First-principles data

| Compound | Space group | Case | Method | Result |
|---|---|---|---|---|
| Al$_{4}$N$_{2}$PAs | #25 | - | r²SCAN | density of states within about 0.4 eV of the Fermi level 0.095 states/eV per atom; highest zone-centre vibration of the computed cell 596.0 cm⁻¹ |
| LaYV$_{2}$O$_{8}$ | #119 | at 6 GPa | PBEsol | volume 13.4 Å³/atom |